DFT results

With r²SCAN+rVV10, we obtain for initially bare diamond(100), with symmetric dimers (2×1), after adsorbing 7.9 O per nm² (1.01 nm² cell) (remark: a rebuilt layer, which a real surface needn't reach; r2SCAN+rVV10's magnetism here may be an artefact) a total number of ruptured back bonds in the cell of 4.
With rev-vdW-DF2//r²SCAN+rVV10, we obtain for the reaction O-H* + AlMe3 → O-AlMe2* + CH4 (first ligand exchange) on amorphous SiO2 with 4.1 × 10¹⁴ OH groups/cm² (1.45 nm² cell) (remark: r2SCAN+rVV10 missed its lab check on barriers; one patch of a glass that a learned potential made) an activation energy from the adsorbed state of 0.14 eV, an energy of the transition state with respect to the infinitely separated reactants of -0.84 eV and a reverse barrier from the adsorbed products of 1.59 eV.
Calculations on CH3 adsorbed on Al/Co-terminated CoAl(110) (0.91 nm² cell) with rev-vdW-DF2 (remark: a forced packing, past saturation; the program warned about an electronic state) yield a Φ(θ = 12.1 nm⁻²) of 4.57 eV and an average Bader charge per adsorbate at a coverage of 12.1 nm⁻² of -0.61 e.
With B2GP-PLYP-D3(BJ)//ωB97X-D3(BJ), we obtain for the gas-phase reaction e + SiFClBr → SiClBr + F⁺ + 2e (remark: not checked against measurements) a thermochemical reaction threshold ΔE(0 K) of 22.01 eV.
Calculations on the reaction PH3(g) + Cl* → PH2* + HCl(g) (exchange with a surface group; the two bonds swap partners) at a surface Ge atom next to Ge on Si(001)-(2×1):Cl (2.36 nm² cell) with r²SCAN+rVV10 (remark: not checked against measurements; includes a rearrangement after desorption) yield an E_des of the gaseous product of -0.25 eV.
Calculations on hcp Ru(11-20) with 7.5 nm⁻² of C, randomly deposited and then annealed (mean of 2 samples, 80 Å² surface cell) with LAK + Boltzmann transport (remark: the same calculation in r2SCAN missed its lab check) yield a complement of the specularity parameter, 1 - p (0 for specular scattering) of 0.824, a thickness-normalized surface resistivity contribution, Δρ·t per surface, thick film, current-direction average of 6.33 μΩ cm nm, a thickness-normalised excess resistivity Δρ·d for one surface of a thick film, current in the [0001] direction of 3.55 μΩ cm nm and a thickness-normalised excess resistivity Δρ·d for one surface of a thick film, current in the [1-100] direction of 9.10 μΩ cm nm.
With transition-state theory on optB88-vdW//r²SCAN+rVV10, we obtain for acetic acid adsorbed on 2×1-reconstructed Si(100) with both atoms of each dimer terminated by one H apiece (1.18 nm² cell, gas at 10 Pa) (remark: not checked against measurements) a base-10 logarithm of the equilibrium fractional coverage of the intact adsorbate at 250 °C, without reactions of -8.4.
Calculations on gaseous SiH3(hfac)⁻ (doublet, anion of: (hexafluoroacetylacetonato)silane) with ωB97X-D3(BJ) yield a zero-point vibrational energy of 2.485 eV.